[r2SCAN] La₂WO₆ (space group Pmn2₁), -2.25% biaxial strain in the (001) plane: electron effective mass m* = 1.48 m₀
[optB88-vdW] C₂₆H₂₆S₂ (space group P1̄), at 4 GPa: electron effective mass m* = 2.16 m₀
[N12] Zn₂Sn₂As₃P (space group C2) (remark: doubtful: the gap is so narrow that the bands may be inverted): electron effective mass m* = 0.02 m₀
[LAK] BaAl₂ZrO₆ (space group P4/mmm): electron effective mass m* = 0.70 m₀
[LDA] RbKTiCl₆ (space group I4̄) (remark: doubtful): electron effective mass m* = 2.19 m₀
[r2SCAN] Cu2ZnSiS4 (space group Pc), -4.5% biaxial strain in the (001) plane: electron effective mass m* = 0.41 m₀
[HISS] ScNaSnS₄ (space group Imma): electron effective mass m* = 0.29 m₀
[PBEsol] La₂SSe₂ (space group C2/m): electron effective mass m* = 0.57 m₀
[AM05] Li₂SrGeSe₄ (space group I4̄2m): electron effective mass m* = 0.39 m₀
[r²SCAN+D3(BJ)] thiourea (CH₄N₂S) (space group Pnma), at 6 GPa: electron effective mass m* = 1.18 m₀
[GLLB-SC] TlGaF₆ (space group R3̄): electron effective mass m* = 0.66 m₀
[LDA] RbAgSiCl6 (space group P312): electron effective mass m* = 0.76 m₀
[HSE06] Pb₃STeSe (space group C2/m), -2.4% biaxial strain in the (100) plane: electron effective mass m* = 0.15 m₀
[rev-vdW-DF2] α-SnSe, +0.75% uniaxial strain along [001]: electron effective mass m* = 0.16 m₀
[TASK] CS2 (space group P42/mnm) (remark: doubtful): electron effective mass m* = 2.10 m₀
[r2SCAN] CdSiP₂ (space group I4̄2d), +1.5% biaxial strain in the (001) plane: electron effective mass m* = 0.35 m₀
[rev-vdW-DF2] PbGe₆Se₃Te₄ (space group R3m): electron effective mass m* = 0.33 m₀
[PBEsol] Ba₂LaTaO₆ (space group R3̄), -1.5% biaxial strain in the (11-20) plane (remark: doubtful: two programs disagree under PBEsol): electron effective mass m* = 0.74 m₀
[N12] C₄H₅IN₂O (space group P1̄), -3% biaxial strain in the (010) plane (remark: doubtful): electron effective mass m* = 1.57 m₀
[LDA] SnH₃Br (space group Cmc2₁): electron effective mass m* = 0.34 m₀
[MGGAC] YSbO4 (space group I41/amd): electron effective mass m* = 0.45 m₀
[LDA] Sc2BiSbTe6 (space group Cm) (remark: doubtful): electron effective mass m* = 1.31 m₀
[r²SCAN+rVV10] C₄H₅N₃O₂ (space group P1), -1.5% uniaxial strain along [100]: electron effective mass m* = 3.19 m₀
[r2SCAN] Ba4Ga6O12S (space group I-43m): electron effective mass m* = 0.42 m₀